Simulation summary

At the HSE06, on the structure from r²SCAN, of the electrons alone, at long wavelengths level, orthorhombic VLa3O6 (space group Cmc21) shows a linear birefringence of 0.037 and a refr. index of 2.012.

According to HSE06, of the electrons alone, at long wavelengths, weberite-type TaY3O7 (space group C2221) has a linear birefringence of 0.034 and a refr. index of 1.986.

At the HSE06, of the electrons alone, at long wavelengths level, La3YO6 (space group Ia-3) shows a linear birefringence of 0.000 and a refr. index of 1.922.

According to r²SCAN, of the electrons alone, at long wavelengths, BaCa(O2)2 (space group P4/mmm) has a linear birefringence of 0.073 and a refr. index of 1.819.

According to HSE06, on the structure from r²SCAN, of the electrons alone, at long wavelengths, orthorhombic MnYO3 (space group Pnma) has a linear birefringence of 0.091 and a refr. index of 2.209. Experiment gives MnYO3 (hexagonal, P63cm) a refractive index of 4 (far infrared, 15 to 50 cm-1, far-infrared transmission).

According to r²SCAN, of the electrons alone, at long wavelengths, SmBiO4 (space group C2/c) has a linear birefringence of 0.184 and a refr. index of 2.301.

According to r²SCAN, of the electrons alone, at long wavelengths, Sn3O4 (space group P21/c) has a linear birefringence of 0.132 and a refr. index of 2.369.

According to HSE06, on the structure from r²SCAN, of the electrons alone, at long wavelengths, orthorhombic FeNd3O6 (space group Cmc21) has a linear birefringence of 0.039 and a refr. index of 2.006.

According to r²SCAN, of the electrons alone, at long wavelengths, tetragonal Ca2Ge7O16 (space group P-4b2) has a linear birefringence of 0.003 and a refr. index of 1.817.

At the r²SCAN, of the electrons alone, at long wavelengths level, monoclinic Ga4Sc2Ba6O15 (space group Cc) shows a linear birefringence of 0.013 and a refr. index of 1.978.

According to HSE06, of the electrons alone, at long wavelengths, HfTiO4 (space group P21212) has a linear birefringence of 0.096 and a refr. index of 2.235. In experiments on HfTiO4 (orthorhombic, Pbcn), the refractive index is 2.2 (film, at 550 nm, annealed, XPS Hf:Ti 0.38:0.62).

At the r²SCAN, of the electrons alone, at long wavelengths level, trigonal ZrSrTeO6 (space group P312) shows a linear birefringence of 0.233 and a refr. index of 1.847.

At the r²SCAN, of the electrons alone, at long wavelengths level, monoclinic Ba4TbO10B3 (space group Cm) shows a linear birefringence of 0.053 and a refr. index of 1.764.